Simulation summary

cubic Al₂Au in Fm3̄m, nickel-for-aluminum substitution | DFT-r2SCAN | Ni Bader charge 0.08 e | local magnetic moment on Ni 0 μB | Ω_rel -3.7 Å^3 | d_min(Ni-Au) 2.62 Å | d_min(Ni-Al) 2.95 Å
bare NiSi(010), in the setting Pnma, whose b is the shortest axis, surface Ni atom (bonded to 5 Si, and to B of the adsorbate; 0.1 Å below the adsorbate-free surface's top heavy atom) beside intact adsorbed BH3, coverage 0.89 per nm² | r2SCAN on r2SCAN+rVV10 geometries (remark: the thin slab distorts; the surface is metastable, as it has a lower form) | atoms-in-molecules (AIM) charge on Ni in the ground state -0.23 e | q_Bader(Ni) with the core hole (hole charge included) 0.09 e
interstitially incorporated Ni in amorphous Zr₂Al₂O₇, charge +2, mean over cells | DFT-r2SCAN (remark: a learned potential made the glass) | Bader charge on the nickel (Ni) atom at the migration transition state 1.15 e | total magnetic moment at the transition state of migration 2 μB | shortest interatomic distance to Ni at the migration transition state 1.85 Å | saddle-point strain energy of the amorphous network during migration 3.49 eV
cubic Cu in Fm3̄m, (100) cleavage with Ni replacing Cu atoms at the fracture plane, 3.92 Ni per nm² or 1 per 4 primitive cells of the plane, neutral cell, cut between atomic planes 1.79 Å apart, with Ni in the crystal before cleaving | DFT-r2SCAN | Ni Bader charge -0.08 e | d_min(Ni-Cu) 2.513 Å